CaMn2Bi2 [P21/m]; SevenNet-l3i5 (machine-learned potential) (remark: not the ground state); GH 15.05 GPa; Young's modulus (Voigt–Reuss–Hill average) 37.13 GPa; ν_VRH 0.233; polycrystalline longitudinal elastic wave velocity vl 2.416 km/s; speed of sound (shear waves, polycrystal) 1.425 km/s; θD^el 159.8 K